C₄H₈N₁₀O₈ [No. 2], -3% biaxial strain in the (001) plane by r²SCAN+D3(BJ) => longest distance from H to its first shell of neighbours 1.031 Å, strain normal to the (001) plane 3.816 %
C₁₄H₉I [No. 62], at 1.5 GPa by r²SCAN+D3(BJ) => longest distance from H to its first shell of neighbours 1.084 Å, change in volume -8.463 %